When CoNi5 in Cmmm is calculated with EAM (force field), the volume per atom is 11.4 Å³ per atom.